{"formula": "a-InZnO (In:Zn = 2:1)", "case": "O atom (bonded to 2 In and 1 Zn; 3.21 Å from the defect) at an O vacancy holding one H (charge +1; as H on metal; the missing O was bonded to 3 In and 1 Zn; nearest metals Zn at 1.8 Å, In at 2.1 Å, In at 2.3 Å, In at 2.6 Å and In at 3.4 Å)", "xc": "HSE06 on r2SCAN geometries", "remark": "such values missed their lab check; a learned potential made the glass", "¹⁷O C_Q [MHz]": 3.02}
{"formula": "low-density amorphous InGaZnO4 (4.75 g/cm³)", "case": "O atom (bonded to 1 In and 2 Zn; 3.92 Å from the defect) at interstitial H (charge -1; as a hydroxyl; nearest metals Zn at 2.3 Å, In at 2.6 Å, In at 2.7 Å, In at 2.8 Å and Ga at 2.9 Å)", "xc": "LAK on r2SCAN geometries", "remark": "such values missed their lab check; a learned potential made the glass; metals trap two of the electrons, and in HSE06 such forms are almost never as stable as charge +1; includes a lasting rearrangement of the glass", "¹⁷O C_Q [MHz]": 5.26}
{"formula": "a-InZnO (In:Zn = 1:3)", "case": "O atom (bonded to 4 Zn; 3.24 Å from the defect) at an O vacancy holding one H (charge +1; as H on metal; the missing O was bonded to 2 In and 1 Zn; nearest metals Zn at 1.8 Å, In at 2.1 Å, Zn at 2.7 Å, In at 2.7 Å and Zn at 2.9 Å)", "xc": "r2SCAN", "remark": "such values missed their lab check; a learned potential made the glass; includes a lasting rearrangement of the glass", "¹⁷O C_Q [MHz]": -2.54, "asymmetry parameter of the nuclear quadrupole interaction": 0.51}
{"formula": "a-InZnO (In:Zn = 1:2)", "case": "O atom (bonded to 1 In and 2 Zn at 1.90 to 2.03 Å), quenched structure 2, no defects", "xc": "LAK on r2SCAN geometries", "remark": "such values missed their lab check; a learned potential made the glass", "¹⁷O C_Q [MHz]": 3.79}